First-principles data

At the PBEsol level, AlMo2Ti [P4/mmm] shows a bulk resistivity at room temperature of 21.2 micro-ohm cm.